barium nickel tin antimonide BaNi$_2$SnSb in P4/nmm, #129, (100) surface plane, 4.5 Å slab | DFT-PBEsol | vacuum work function 3.48 eV
CaLa2Te3 in P-3m1, (10-10) surface, 15.5 Å film | r2SCAN+SOC | vacuum work function 3.23 eV
Ge$_3$SiC$_4$ in Cm, #8, (010) surface plane, 9.8 Å slab | DFT-HSE06 | vacuum work function 4.92 eV
AlB2P2As, (100) film, about 9 Å thick (on the ordered crystal's own axes), with Sb for the outermost As | DFT-r2SCAN | vacuum work function 4.80 eV
Sr$_3$Mg$_2$Al$_4$ intermetallic in C2/m, #12, (010) surface plane, 7.2 Å slab | DFT-r2SCAN | vacuum work function 2.80 eV
Ag$_2$GaAl$_4$ intermetallic in R$\bar{3}$m, #166, (11$\bar{2}$0) surface plane, 4.5 Å slab | DFT-PBEsol | vacuum work function 4.32 eV
Au, (10$\bar{1}$1) surface plane, 12.1 Å slab | DFT-HSE06 (remark: doubtful: the k-mesh, or the interpolation on it, may be too coarse) | vacuum work function 5.20 eV [measured: Au (Fm-3m): work function 5.3 eV (approximate value)]
Au6GeBi2 in P-3m1, (10-10) surface, 10.1 Å film | DFT-r2SCAN | vacuum work function 4.62 eV
Y2Cr2C3 in C2/m, (010) surface, 5.0 Å film | DFT-r2SCAN | vacuum work function 3.75 eV
FePd$_3$Cu intermetallic in Cmcm, #63, (001) surface plane, 5.8 Å slab | DFT-HSE06 (remark: doubtful: the cells may be in different spin or electronic states, so their differences needn't come from the stated change) | vacuum work function 4.64 eV
YCuPb intermetallic in P6$_3$mc, #186, (10$\bar{1}$0) surface plane, 7.9 Å slab | DFT-HSE06 | vacuum work function 4.33 eV
IrNi in I41/amd, (100) surface, 7.3 Å film | TM | vacuum work function 5.33 eV
vanadium gallium carbide V$_2$GaC in P6$_3$/mmc, #194, (11$\bar{2}$0) surface plane, 4.4 Å slab | DFT (LDA) | vacuum work function 4.49 eV
iron silicide Fe$_2$Si in P$\bar{3}$m1, #164, (11$\bar{2}$0) surface plane, 3.9 Å slab | DFT-r2SCAN (remark: doubtful) | vacuum work function 4.67 eV
Rb2PdPtO4 in Amm2, (010) surface, 12.1 Å film | DFT-PBEsol | vacuum work function 3.69 eV
Y$_2$RhSn intermetallic in P2$_1$/m, #11, (100) surface plane, 17.4 Å slab | DFT (LDA) | vacuum work function 3.97 eV
calcium palladium gallium germanide CaPdGa$_2$Ge in I4mm, #107, (100) surface plane, 6.2 Å slab | PBEsol+SOC | vacuum work function 4.00 eV
Pd4Si, (101) film, about 9 Å thick | DFT-PBEsol | vacuum work function 4.87 eV
Y6Au5Sn in Cmmm, (010) surface, 15.2 Å film | HISS | vacuum work function 3.49 eV
Zr2Ge in P4/nmm, (001) surface, 7.7 Å film | BEEF-vdW | vacuum work function 3.33 eV
Co$_3$PtNi$_2$ intermetallic in P3m1, #156, (11$\bar{2}$0) surface plane, 3.8 Å slab | DFT-r2SCAN | vacuum work function 4.59 eV
MgPtIn intermetallic, (110) thin film, approximately 11 Å thick, with Pb on the outermost In sites | DFT-HSE06 | vacuum work function 4.02 eV
Ru2Co2NiSi10, (110) film, about 9 Å thick (on the ordered crystal's own axes), with Ir for the outermost Co | DFT-r2SCAN | vacuum work function 4.91 eV
uranium copper phosphide UCu$_2$P$_2$ in P$\bar{3}$m1, #164, (11$\bar{2}$0) surface plane, 3.8 Å slab | rev-vdW-DF2+SOC | vacuum work function 4.03 eV
AgCu$_5$ intermetallic in Cmmm, #65, (010) surface plane, 16.4 Å slab | DFT-HSE06 | vacuum work function 4.26 eV
W$_2$Pt$_4$Ni$_3$ intermetallic in C2/m, #12, (100) surface plane, 8.1 Å slab | TASK | vacuum work function 3.79 eV
Co$_2$Pt$_2$Ni$_3$ intermetallic in C2/m, #12, (100) surface plane, 8.0 Å slab | BEEF-vdW | vacuum work function 4.82 eV
SnHfSSe$_3$ in Pm, #6, nanosheet, 1 layer thick | DFT (LDA) (remark: doubtful) | vacuum work function 6.20 eV
tantalum nitride TaN in P$\bar{6}$2m, #189, (10$\bar{1}$0) surface plane, 16.5 Å slab | r2SCAN+rVV10 | vacuum work function 4.67 eV [measured: TaN (phase not stated): work function 4.3 eV (film, approximate, gate metal)]
Hf$_5$NbFe$_4$ intermetallic in P4/mmm, #123, (101) surface plane, 12.2 Å slab | N12 | vacuum work function 3.60 eV
CoAuCuSn$_3$ intermetallic in P$\bar{3}$m1, #164, (10$\bar{1}$0) surface plane, 10.6 Å slab | DFT-HSE06 | vacuum work function 4.39 eV
copper antimonide Cu$_5$Sb in C2/m, #12, (010) surface plane, 5.6 Å slab | EV93 | vacuum work function 3.97 eV